Calculated properties

At the r2SCAN+rVV10 level, spinel zinc aluminum selenide shows a volumetric mass density of 4.92 g/cm³, an energy relative to competing phases of 25 meV per atom and a cohesive energy of the solid of 3.81 eV atom⁻¹. Experimentally, it has a density of 4.84 g/cm³ (spinel, high-pressure phase, made at 4.5 GPa and 400 C, X-ray density).
At the r2SCAN meta-GGA level, hexagonal Zr<sub>10</sub>Al<sub>3</sub>Sb<sub>3</sub> [P-62m, No. 189] shows a volumetric mass density of 6.50 g/cm³, an energy relative to competing phases of 29 meV per atom, a cohesive energy of the solid of 5.36 eV atom⁻¹ and a density of states at the Fermi energy of 0.46 per eV per atom.